Computed values

Ba6P3Br2Cl (#164) was studied in r²SCAN+rVV10, where its energy above hull equals 0.0 meV/atom, its cohesive energy equals 4.26 eV/atom and its density equals 4.26 g/cm³. Within r²SCAN+U, mitscherlichite (K2CuCl4·2H2O) is found to have a site moments (Cu) of 0.70 μB. CuBr2·4H2O (P21/c) was studied in HSE06 hybrid DFT, where its computed band gap equals 2.9 eV. Within r2SCAN meta-GGA, PbYCuS3 (lead yttrium copper sulfide) (#62) is found to have a volume of 22 Å³ per atom. Within r²SCAN+rVV10, ZrTiS6 (zirconium titanium sulfide) (#6) is found to have an electrons per atom (filled shells, Zr 4d) of 2.8, an electrons per atom (filled shells, Ti 3d) of 2.7, a band centre from the valence band top (filled shells, Ti 3d) of -2.43 eV, an electrons per atom (filled shells, S 3p) of 4.4 and a band centre from the valence band top (filled shells, S 3p) of -3.08 eV. NaLiPu2S4 (Cmcm) was studied in r²SCAN shifted to the HSE06 gap, where its computed onset above band gap equals 0.16 eV, its onset of direct absorption at 10 per μm equals 2.22 eV, its direct absorption at 589 nm equals 0.00 per μm and its efficiency of an ideal solar cell 0.5 μm thick by direct absorption equals 17.8 %. Y2NiPdC (P4/mmm) was studied in r2SCAN meta-GGA, where its bulk modulus equals 119 GPa. Rh6CuGa5 intermetallic (#65) was studied in r2SCAN meta-GGA, where its interband ε2 (0.5 eV) equals 32, its interband ε2 (0.75 eV) equals 21, its interband ε2 (1 eV) equals 20, its interband ε2 (1.25 eV) equals 22, its interband ε2 (1.5 eV) equals 22 and its interband ε2 (2 eV) equals 18. Tl4WF7 (C2/m) was studied in r²SCAN+U, where its mean Bader basin volume (Tl) equals 30.9 Å³, its mean Bader basin volume (W) equals 14.1 Å³ and its mean Bader basin volume (F) equals 15.7 Å³. BaCuF4 (barium copper fluoride) (#140) was studied in r²SCAN+U, where its energy above hull equals 28 meV/atom and its density equals 4.69 g/cm³. B2O3 (boron oxide) (#19) was studied in r2SCAN meta-GGA, where its hydrostatic bulk modulus equals 175 GPa. Experiment gives B2O3 (amorphous) a bulk modulus of 12.1 GPa (293 K). Pt5Ga2 intermetallic (#62) was studied in r2SCAN meta-GGA, where its volume equals 15 Å³ per atom.